Computed values

formula	space group	system	functional	remark	result
orthorhombic Co1 Fe2 Pt1 (001)	No. 63	film thickness 8.1 Å	EAM (force field)	-	E_surf 2.3 J/m²
trigonal Ge1 Se6 Sn2	No. 162	-	LAK	doubtful: it includes the strain energy of another functional's geometry	heat of formation -0.2 eV atom⁻¹
triclinic Hf1 N4 O2 Ti2 Zr1	No. 1	-	PBE	-	effective mass of electrons 1.47 m_e
monoclinic Cu1 I8 Ni3	No. 12	2D slab, 1L	PBE+D3(BJ)	-	E_vac − EF 5.3 eV
hexagonal MoP (11-20)	-	film thickness 8.0 Å	r²SCAN	-	E_surf 2.6 J/m²
monoclinic B1 Na3 P2	No. 14	Se-for-P substitution (Se_P) (site 2 of 2), 1 out of 8	optB88-vdW	doubtful: it includes the strain energy of another functional's geometry	substitutional energy 0.6 eV
tetragonal Na3 O4 V1	No. 121	Ti-for-vanadium substitution (Ti_V), 1 out of 4	PBE	-	total magnetization of the cell 1 μ_B; largest local magnetic moment (spin contribution) 0.193 μ_B
rhombohedral Ge1 Hf1 O6 Zn2	No. 146	-	MACE-MPA-0+D3(BJ) (machine-learned potential)	-	bulk modulus B0 188 GPa